Computed values

compound & symmetry & system & functional & remark & result \\
\hline
Ir$_2$Si (010) surface & Pnma & film thickness 8.0 Å & DFT (r2SCAN) & - & D(E) averaged from about 0.2 eV below to about 0.2 eV above E$_F$ 0.750 states/eV per atom \\
Hf$_4$GePN$_2$ & P$\bar{6}$m2 & neutral interstitial helium atom, 32-atom cell, chemical potentials of the pure elements & DFT (r2SCAN) & - & E$_{form}$ 3.0 eV \\
Rb3TaSe3Te & Cmc21 & - & mTASK & - & average electron effective mass 1.71 m₀ \\
In$_3$Pd$_2$Hf$_3$ (10$\bar{1}$0) surface & P$\bar{6}$2m & film thickness 12.9 Å & AM05 & - & E$_{vac}$ − E$_F$ 3.8 eV \\
ordered Hg$_{0.5}$Zn$_{0.5}$S & Pmc2$_1$ & cadmium replacing mercury, doped with 25% cadmium & hybrid DFT (HSE06) & - & computed width of the largest electronic gap close to E$_F$ 1.800 eV; computed gap between the highest occupied and lowest unoccupied levels 1.800 eV \\
ordered Cs$_{0.4}$Na$_{0.2}$Li$_{0.4}$Br & C2/m & - & DFT (r2SCAN) & - & average volume per atom 33 Å3/atom \\
ordered CaAuP$_{0.5}$Sb$_{0.5}$ & P3m1 & sulfur replacing antimony, 1-in-9 replacement & DFT-PBEsol & doubtful & substitution energy E$_{sub}$ -0.3 eV \\
BiAuMgTe$_3$ & P2$_1$/m & cadmium replacing magnesium, 1-in-4 replacement & PBEsol+D3(BJ) & doubtful: it includes the strain energy of another functional's geometry & substitution energy E$_{sub}$ 1.1 eV \\
CaMg$_2$PBi & P3m1 & - & DFT (r2SCAN) & - & average volume per atom 26 Å3/atom \\
AuCs$_2$As & Cmcm & neutral gold monovacancy, 32-atom cell, chemical potentials of the pure elements & DFT (r2SCAN) & - & E$_{form}$ 1.7 eV \\
InPtMg$_2$Sr & I4mm & mercury replacing indium, 1-in-5 replacement & DFT-PBEsol & - & D(E) averaged from about 0.4 eV below to about 0.4 eV above E$_F$ 0.513 states/eV per atom \\
Zn$_2$PdNb (110) surface & P4/mmm & film thickness 8.1 Å & DFT (LDA) & doubtful: it includes the strain energy of another functional's geometry & surface formation energy 1.9 J/m^2 \\
InGa5P3As3 & Pmm2 & neutral As-on-Ga antisite (next to 4 As), 24-atom cell, from the pure elements & MACE-MPA-0 (machine-learned potential) & - & E$_{form}$ 1.6 eV \\
IrFe$_2$ (010) surface & Cmcm & film thickness 13.2 Å & DFT-PBEsol & not the ground state; doubtful & E$_{vac}$ − E$_F$ 4.9 eV \\
Nb$_2$ZrN & P4/nmm & - & DFT-PBEsol & - & D(E) averaged from about 0.2 eV below to about 0.2 eV above E$_F$ 0.740 states/eV per atom \\
Rh3Ni4 & - & (001) film, about 12 Å thick ({100} on the underlying cubic axes) & PBEsol+SOC & - & E$_{vac}$ − E$_F$ 5.3 eV \\
MoCa$_2$O$_5$ & C2 & - & PET-OMAD-S (machine-learned potential) & - & arithmetic mean of the Voigt and Reuss shear moduli 29.73 GPa; E$_{Hill}$ 79.22 GPa; Hill-averaged Poisson ratio 0.332; speed of sound (longitudinal, polycrystalline) 5.740 km s⁻¹; S-wave velocity of the polycrystalline material 2.876 km s⁻¹; Debye temperature from elastic constants 391.3 K \\
ordered Hf$_{0.5}$Ti$_{0.5}$Si & C2 & - & hybrid DFT (HSE06) & - & B$_0$ 159 GPa \\
MoKPO$_5$Cl & P4/nmm & selenium replacing phosphorus, 1-in-4 replacement & hybrid DFT (HSE06) & - & computed gap between the highest occupied and lowest unoccupied levels 2.478 eV; total spin magnetic moment of the cell 3 μ_B \\
Sn$_5$In$_4$ (010) surface & C2/m & film thickness 7.2 Å & HSEsol & doubtful: it includes the strain energy of another functional's geometry & surface formation energy 0.4 J/m^2 \\
CrNi7 & P4/mmm & neutral Ni vacancy (site 3 of 3), 32-atom cell & DFT-PBEsol & - & average displacement of first-nearest-neighbor atoms away from the defect site -0.033 Å; max. displacement of host atoms 0.056 Å \\
InRh$_2$Si & P4/mmm & neutral antisite silicon on the indium sublattice, 32-atom cell, chemical potentials of the pure elements & AM05 & doubtful: it includes the strain energy of another functional's geometry & E$_{form}$ 0.7 eV \\
Ta5V2C7 & R-3m & N substituting for C (site 3 of 4), 4.76% N & BEEF-vdW & - & D(E) averaged from about 0.4 eV below to about 0.4 eV above E$_F$ 0.405 states/eV per atom \\
MgCa$_2$Ba & P4/mmm & indium replacing magnesium, 1-in-8 replacement & BEEF-vdW & - & D(E) averaged from about 0.4 eV below to about 0.4 eV above E$_F$ 1.221 states/eV per atom \\